Calculated properties

| compound | case | functional | remark | equilibrium charge state at EF = E_VBM of Si [e] | defect charge state with the Fermi level at the Si conduction band edge [e] |
|---|---|---|---|---|---|
| interstitial H atom near the interface of a Si3N4 layer on Si(001) | 0.3 Å into the Si from interface 2, bonded to 1 N at charge +1, bonded to 1 N at charge -1 | HSE06 hybrid DFT | one site in one model; shallow levels aren't counted; the H stays a proton, with its electrons on the stack's own atoms | 1 | 0.00 |
| Si DB with Si_2O backbonding near the interface of Al2O3/SiO2/Si(001) | at a depth of 0.5 Å in Si, measured from interface 4 between its lower (001) face and SiO2 | r2SCAN meta-GGA | one site in one model; shallow levels aren't counted | 1 | 0.00 |
| O vacancy near an interface of the Hf0.5Zr0.5O2/SiO2/Si(001) stack | 2.6 Å into the amorphous SiO2 from interface 3, the second interface of SiO2 with Hf0.5Zr0.5O2, at a site bonded to 1 Hf + 1 Si | r2SCAN meta-GGA | one site in one model; shallow levels aren't counted | 1 | 0.00 |
| interstitial H atom near the interface of a SiO2 layer on Si(110) | 0.2 Å into the Si from interface 1, bonded to 1 Si at charge +1, bonded to 1 Si at charge -1 | r2SCAN meta-GGA | one site in one model; shallow levels aren't counted; its depth differs with its charge | 1 | -1 |
| Si monovacancy near the interface between HfO2 and Si(001) | 3.1 Å inside the Si from Si/HfO2 interface 1 (top (001) face of Si), site with 4 bonds to Si | HISS | one site in one model; shallow levels aren't counted; includes a wider rearrangement of the stack; the carrier is trapped on other atoms nearby | 2 | -2 |
| an O vacancy near the interface of Al2O3 on Si(001) | 1.4 Å into the amorphous Al2O3 from interface 1, the upper (001) face of Si against Al2O3, at a site bonded to 2 Al + 1 Si | TASK | one site in one model; shallow levels aren't counted; a nearby site is lower; a lower state of another sort isn't counted | 1 | 0.00 |
| interstitial hydrogen near the interfaces of a HfO2/SiO2 bilayer dielectric on Si(110) | 2.7 Å into the amorphous SiO2 from interface 3, the second interface of SiO2 with HfO2, bonded to 1 O at charge +1, bonded to 2 Hf at charge -1 | TASK | one site in one model; shallow levels aren't counted; its depth differs with its charge | 1 | -1 |
| nitrogen vacancy near the Si4O5N2/Si(001) interface | interface 1, depth 0.4 Å into a-Si4O5N2, 3 silicon neighbors | HISS | one site in one model; shallow levels aren't counted; the defect moves or rebonds away from this site | 1 | 0.00 |
| a Si dangling bond (backed by three Si) near the interface of ZrO2/SiO2 on Si(001) | 0.6 Å into the Si from interface 1, the upper (001) face of Si against SiO2 | TASK | one site in one model; shallow levels aren't counted | 0.00 | -1 |
| an N vacancy near the interface of Si2N2O on Si(001) | 2.6 Å into the amorphous Si2N2O from interface 2, at a site bonded to 3 Si | HISS | one site in one model; shallow levels aren't counted; the defect moves or rebonds away from this site; a lower state of another sort isn't counted | 1 | 0.00 |